First-principles data

Crystal, Symmetry, Case, Theory, Remark, Result
As3Bi2Br3Sb2, "Cm, no. 8", -2.4% uniaxial strain along [010], DFT (LDA), -, electronic DOS in a window of about ±0.2 eV centered on the Fermi energy 0.263 states/eV per atom
Ni3Au3Sn2, R-3m, +1.5% biaxial strain in the (11-20) plane, DFT-PBE, -, electronic DOS in a window of about ±0.2 eV centered on the Fermi energy 0.459 states/eV per atom
rammelsbergite (nickel diarsenide), "Pnnm, no. 58", -, LDA+SOC, -, electronic DOS in a window of about ±0.2 eV centered on the Fermi energy 0.396 states/eV per atom
beta′-AgZn, -, -, DFT-PBE, -, electronic DOS in a window of about ±0.2 eV centered on the Fermi energy 0.241 states/eV per atom; mean Fermi speed 14.76 10⁵ m/s
ReS4Zr, "P-6m2, no. 187", -, PBE+D3(BJ), -, electronic DOS in a window of about ±0.2 eV centered on the Fermi energy 0.593 states/eV per atom
CuGaO2 (copper gallium oxide), "I4mm, no. 107", at 16 GPa, r2SCAN+D3(BJ), "doubtful: the average over energy may be far from the value at the Fermi level itself, and can even change the other way", electronic DOS in a window of about ±0.2 eV centered on the Fermi energy 0.238 states/eV per atom
S3SeTaW, -, "2D sheet, +2% uniaxial strain in its plane, at right angles to a shortest lattice vector, other dimensions held", RPBE, -, electronic DOS in a window of about ±0.2 eV centered on the Fermi energy 0.462 states/eV per atom
Sr2MgIrO6, Fm-3m, -3.6% biaxial strain in the (001) plane, DFT-r2SCAN, not the ground state, electronic DOS in a window of about ±0.2 eV centered on the Fermi energy 0.116 states/eV per atom; spin polarization near the Fermi level -5.42 %; maximum local spin moment 1.091 μ_B